Simulation summary

1. Au₄InPd (C2/m, no. 12): r²SCAN mean distance from the Pd site to its 12 nearest neighbours 2.914 Å
2. Ag₃Pd₂ (C2/m, no. 12): r²SCAN mean distance from the Pd site to its 12 nearest neighbours 2.839 Å
3. In₄PdSb (C2/m, no. 12): GGA-PBEsol mean distance from the Pd site to its 12 nearest neighbours 3.240 Å